Simulation summary

## orthorhombic RhZr (Cmcm)
r²SCAN results
partial DOS of Zr 4d states at E$_F$ per eV and Zr atom: 0.36
partial DOS of Rh 4d states at E$_F$ per eV and Rh atom: 0.22

## monoclinic GaAu$_3$Ca$_3$ (C2/m)
r²SCAN results
Au 5d electron count per atom (filled states): 9.8
occupied Au 5d band centre relative to E$_F$: -4.88 eV
Ga 4s electron count per atom (filled states): 1.6
occupied Ga 4s band centre relative to E$_F$: -6.19 eV
Ga 4p electron count per atom (filled states): 2.8
occupied Ga 4p band centre relative to E$_F$: -2.71 eV